Simulation summary

r2SCAN + T-matrix and Boltzmann transport run on C in Fd-3m, Pt on C's site, charge +1, 1 unpaired electron, no free-carrier scattering, 1e20 defects/cm³ (remark: this method missed its lab check on dopants that give free carriers; leaves out scattering by the defect's spin or reorientation; rough, as its electronic state depends on the k-points; the force constants are rough) finished: average defect scattering rate of 4 THz phonons from the force-constant difference alone = 2.9 ns⁻¹, average defect scattering rate of 6 THz phonons from the force-constant difference alone = 25 ns⁻¹, average defect scattering rate of 8 THz phonons from the force-constant difference alone = 200 ns⁻¹, average defect scattering rate of 12 THz phonons from the force-constant difference alone = 190 ns⁻¹, average defect scattering rate of 16 THz phonons from the force-constant difference alone = 150 ns⁻¹, average defect scattering rate of 24 THz phonons from the force-constant difference alone = 110 ns⁻¹